{"formula": "bare (100) face of Cu", "case": "recoil ejection of Cu from the surface, PKA: outermost Cu, 8 Cu-Cu bonds to the surface, recoil energy 6.872 eV at polar angle 25° from the outward normal, random unblocked azimuth, 1.01 nm² cell, 0 K, single MD trajectory", "xc": "r2SCAN molecular dynamics", "remark": "may be off, as the trajectory didn't conserve energy well", "Cu restoring force (t = 12.98 fs) [eV/Å]": 1.13, "Cu restoring force (t = 25.57 fs) [eV/Å]": 1.24, "Cu restoring force (t = 38.93 fs) [eV/Å]": 1.45, "Cu restoring force (t = 55.57 fs) [eV/Å]": 1.53, "Cu restoring force (t = 73.52 fs) [eV/Å]": 1.58, "Cu restoring force (t = 92.99 fs) [eV/Å]": 1.39}